Calculations on intermetallic Ca₂AgSn (Fm3̄m) with r2SCAN yield a reflectance (450 nm) of 53 %, a reflectance (550 nm) of 47 %, a reflectance (633 nm) of 50 % and a reflectance (650 nm) of 51 %. Calculations on intermetallic SrCaZn₂ (P4/mmm) with r2SCAN yield a reflectance (450 nm) of 61 %, a reflectance (550 nm) of 61 %, a reflectance (633 nm) of 55 % and a reflectance (650 nm) of 53 %. With r2SCAN, we obtain for intermetallic NbMnRuIr (F4̄3m) a reflectance (450 nm) of 59 %, a reflectance (550 nm) of 59 %, a reflectance (633 nm) of 55 % and a reflectance (650 nm) of 54 %. With r2SCAN, we obtain for Ca4Ag3Zn (Pmm2) a reflectance (450 nm) of 67 %, a reflectance (550 nm) of 71 %, a reflectance (633 nm) of 69 % and a reflectance (650 nm) of 68 %. With r2SCAN, we obtain for intermetallic LaAu₄Zn₆ (P6̄m2) a reflectance (450 nm) of 61 %, a reflectance (550 nm) of 71 %, a reflectance (633 nm) of 77 % and a reflectance (650 nm) of 77 %. Calculations on titanium niobium selenide (Ti₃NbSe₈) (R3̄m) with r²SCAN+rVV10 yield a reflectance (450 nm) of 27 %, a reflectance (550 nm) of 26 %, a reflectance (633 nm) of 43 % and a reflectance (650 nm) of 45 %. Calculations on lanthanum platinum zinc silicide (La₃Pt₂Zn₂Si₄) (Immm) with r2SCAN yield a reflectance (450 nm) of 48 %, a reflectance (550 nm) of 49 %, a reflectance (633 nm) of 45 % and a reflectance (650 nm) of 44 %. With r2SCAN, we obtain for ZrCo2Pt (P4/mmm) a reflectance (450 nm) of 57 %, a reflectance (550 nm) of 61 %, a reflectance (633 nm) of 60 % and a reflectance (650 nm) of 59 %. Calculations on barium nickel silicide (Ba₂NiSi₃) (Fmmm) with r2SCAN yield a reflectance (450 nm) of 38 %, a reflectance (550 nm) of 31 %, a reflectance (633 nm) of 34 % and a reflectance (650 nm) of 35 %. With r2SCAN, we obtain for barium iridium tin antimonide (BaIr₂SnSb) (P2₁/m) a reflectance (450 nm) of 42 %, a reflectance (550 nm) of 53 %, a reflectance (633 nm) of 56 % and a reflectance (650 nm) of 56 %. Calculations on intermetallic Mg₃ZrAu₂ (Pmc2₁) with r2SCAN yield a reflectance (450 nm) of 63 %, a reflectance (550 nm) of 66 %, a reflectance (633 nm) of 64 % and a reflectance (650 nm) of 64 %. With r2SCAN, we obtain for intermetallic YAu₂Ga₂ (I4/mmm) a reflectance (450 nm) of 44 %, a reflectance (550 nm) of 54 %, a reflectance (633 nm) of 61 % and a reflectance (650 nm) of 62 %.